amorphous SiO2 surface carrying 4.1 × 10¹⁴ OH/cm², band of the O-H stretch of hydrogen-bonded OH bonded to Si (the lower in wavenumber of 2 such; one mode per cell) at the reacting site after the step O-H* + O-Hf(C5H5)(NMe2)2* → (O)2Hf(C5H5)(NMe2)* + HNMe2 (earlier: HfCp(NMe2)3 binds at O-H and loses NMe2 as HNMe2), computational cell 1.5 nm² in area; r2SCAN+rVV10 (remark: such values missed their lab check in r2SCAN+rVV10; one small patch, and a learned potential made the glass; the product may have lower forms); harmonic wavenumber: 3171 cm-1; harmonic wavenumber with D in place of H: 2316 cm-1
Si(001)-(2×1):H surface (termination intact outside the sites involved), gain peak (mostly the symmetric Si-H stretch of SiH3 bonded to Ge) in the infrared difference spectrum (after less before, reacting groups only, field normal to the surface, 20 cm-1 line width) of the step Si2H6(g) → SiH3* + SiH3* (at neighbouring atoms of two dimers in one row (bare Si and bare Ge)), computational cell 2.4 nm² in area; r2SCAN+rVV10 (remark: the product may have lower forms); harmonic wavenumber: 2202 cm-1